DFT results

* bixbyite In2O3 (space group Ia-3), Al on In's site next to N on O's site, charge +2, spin 1/2, on the In site with 6 O at a mean 2.19 Å, about C1 symmetry, nucleus: In with 5 O at 2.10 to 2.17 Å, 3.04 Å from the atom with the most spin: HSE06 ¹¹⁵In nuclear quadrupole coupling constant 329 MHz, quadrupolar asymmetry parameter ηQ 0.19, spin density integrated over the atom's Voronoi cell 0.011 electrons, atomic s spin population ρs (PAW sphere) -0.001 electrons, p contribution to the site's PAW-sphere spin magnetisation 0.002 electrons, d-orbital spin population in the atom's PAW sphere 0.003 electrons